Computed values

| formula | case | theory | remark | result |
|---|---|---|---|---|
| bare a-InGaZnO4 surface | surface In atom (bonded to 4 O, and to N of the adsorbate; 1.1 Å below the adsorbate-free surface's top heavy atom) beside intact adsorbed Sn(NMe2)4, coverage 0.86 per nm² | r2SCAN+rVV10 | one small patch, and a learned potential made the glass | smallest bond length d(In–O) 2.00 angstrom; distance from In to its farthest bonded O neighbor 2.33 angstrom; distance from surface In to the bonded N atom of the adsorbate 2.20 angstrom |
| In2O3(111) (bixbyite, clean surface) | surface In atom (bonded to 5 O, and to Cl of the adsorbate; 1.0 Å below the adsorbate-free surface's top heavy atom; one of 2 alike) beside reacted SiMe3Cl (split into C3H9Si (on O) and Cl (on In)), coverage 0.56 per nm² | r2SCAN+rVV10 | other products may be lower | smallest bond length d(In–O) 2.11 angstrom; distance from In to its farthest bonded O neighbor 2.30 angstrom; distance from surface In to the bonded Cl atom of the adsorbate 2.67 angstrom |